{"formula": "tetragonal ScAlTe", "sg": "P4/nmm, No. 129", "xc": "PBEsol", "density [g/cm^3]": 5.05, "total density of states (TDOS) at EF [per eV per atom]": 0.80}